First-principles data

crystal & space group & theory & result \\
\hline
ordered Pb$_{2}$CdSe$_{1.5}$S$_{1.5}$ & C2 & r2SCAN & formation energy -0.67 eV per atom \\
Ca3BeN2O & P4/mmm & r2SCAN & volume 14.2 Å³ per atom \\
tetragonal AlVPd2 & P4/mmm & r2SCAN & density of states within about 0.2 eV of the Fermi level 0.830 states/eV per atom; mean Fermi velocity 3.382 10⁵ m/s; Drude plasma energy (mean over directions) 5.231 eV; Drude plasma energy (in the basal plane) 5.228 eV; Drude plasma energy (along c) 5.239 eV; resistivity times mean free path, ρλ (mean over directions) 8.076 10⁻¹⁶ Ω m² \\
Hf$_{2}$GeAs$_{3}$ & P-4m2 & SCAN & formation energy -0.77 eV per atom \\